Simulation summary

Task: estimate the rev-vdW-DF2 result for HfH(cyclo[CCHCHCHCH])Cp adsorbed on Hf/N-terminated HfN(100).
Answer: shortest interfacial Hf–N bond, adsorbate Hf to surface N 2.36 Å, d_min(Hf_ads-Hf_surf) 3.34 Å, shortest interfacial C–Hf bond, adsorbate C to surface Hf 2.24 Å, shortest interfacial H–Hf bond, adsorbate H to surface Hf 2.04 Å, r_max(Hf–C), adsorbate-internal bonds 2.59 Å and longest C–C bond in the adsorbed species 1.45 Å